DFT results

We ran r²SCAN with the gap of HSE06, with independent particles on dicalcium stannate in Pbam, #55 and found that its film extinction coefficient at 193 nm is 0.25 and its film refractive index at 193 nm is 2.24.

We ran r²SCAN+U with the gap of HSE06, with independent particles on CoCaGeO4 in Pnma, #62 and found that its film extinction coefficient at 193 nm is 0.33 and its film refractive index at 193 nm is 2.17.

When Y2CTe in R-3m, #166 is calculated with r²SCAN, with independent particles, the film extinction coefficient at 193 nm is 2.01 and the film refractive index at 193 nm is 2.10.

We ran r²SCAN, with independent particles on Ni15Fe2Y2 in R-3m, #166 and found that its film extinction coefficient at 193 nm is 1.92 and its film refractive index at 193 nm is 1.03.

We ran r²SCAN with the gap of HSE06, with independent particles on rutile-type vanadium difluoride and found that its film extinction coefficient at 193 nm is 0.12 and its film refractive index at 193 nm is 1.48.

When Ga2Ti in I41/amd, #141 is calculated with r²SCAN, with independent particles, the film extinction coefficient at 193 nm is 3.08 and the film refractive index at 193 nm is 1.34.

We ran r²SCAN, with independent particles on orthorhombic CoMnSi and found that its film extinction coefficient at 193 nm is 1.84, its film refractive index at 193 nm is 1.88 and its layer thickness d (OD = 3, λ = 193 nm) is 58 nm.

When L12 Pd3Y in Pm-3m, #221 is calculated with r²SCAN, with independent particles, the film extinction coefficient at 193 nm is 1.93 and the film refractive index at 193 nm is 1.14.